crystal & space group & system & theory & remark & result \\
\hline
VCo2PtSi2 & P2_1/m, monoclinic & - & SCAN & - & average volume per atom 12 Å3/atom \\
Be12Co & I4/mmm, tetragonal & -1% biaxial strain in the (001) plane & GGA-PBEsol & - & average volume per atom 8 Å3/atom \\
MgZnO2 & P-3m1 & - & MACE-MPA-0+D3(BJ) (machine-learned potential) & - & average volume per atom 10 Å3/atom \\
VIn2Ga & P4_2/mnm, tetragonal & - & GGA-PBE & - & average volume per atom 22 Å3/atom \\
PdSe2O5 & C2/c & -3% biaxial strain in the (010) plane, other dimensions held & DFT-LDA & - & calculated minimum direct energy gap 0.523 eV \\
MoS2 & - & free-standing 2D crystal, +0.5% uniaxial strain in its plane, at right angles to a shortest lattice vector & HSE06 hybrid DFT & - & calculated minimum direct energy gap 2.127 eV \\
Zr2S3Se & Cm & - & PBE+D3(BJ) & doubtful & unit-cell edge length a 12.32 Å \\
CsCl-type RbI & - & -1% biaxial strain in the (001) plane & r2SCAN meta-GGA & - & elastic strain energy 1.187 meV/atom; mean in-plane stress σ_∥ (positive = tensile) -0.350 GPa \\
MgGeN2 & R3m, rhombohedral & - & revPBE+D3(BJ) & - & average volume per atom 12 Å3/atom \\
W2IrNi & Pmm2, orthorhombic & - & MACE-MPA-0 (machine-learned potential) & - & wavenumber of the lowest-lying optical phonon at the Brillouin zone centre (negative if imaginary) 69.38 cm-1 \\
ordered Sn0.25Si0.75C & P-43m, cubic & - & DFT-LDA & - & hole conductivity effective mass (directional harmonic mean) 0.609 m₀; arithmetic mean of the Voigt and Reuss shear moduli 153.1 GPa; isotropic Young's modulus in the Voigt–Reuss–Hill (VRH) scheme 367.7 GPa; elastic stiffness coefficient c11 345.5 GPa; elastic stiffness coefficient c12 135.0 GPa \\
Er4NiGe & P4/mcc, tetragonal & - & GGA-PBE & - & enthalpy of formation -0.4 eV/atom \\